diamond cubic Si (space group Fd-3m), Au on Si's site next to interstitial F, charge -1, C1 but nearly Cs symmetry, atom: the defect's F, with 1 Si as neighbours / r2SCAN meta-GGA / on-site force constant (stiffest axis, with all other atoms held): 28.6 eV/Å² / on-site force constant (middle axis, with all other atoms held): 2.54 eV/Å² / on-site force constant (softest axis, with all other atoms held): 1.16 eV/Å²